PBEsol predicts that Mg-Zr co-doped wurtzite AlN with 25% Mg and 25% Zr on the cation sites (stress-free, one quasi-random Al24Mg12Zr12N48 cell, single domain) (remark: not checked against measurements) has an elastic constant C11 of 253 GPa, an elastic constant C12 of 136 GPa, an elastic constant C13 of 125 GPa, an elastic constant C33 of 141 GPa and an elastic constant C44 of 90 GPa.